DFT results

trigonal SiGe (P-3m1)
functional: LAK
energy relative to zinc blende: 6.45 meV/atom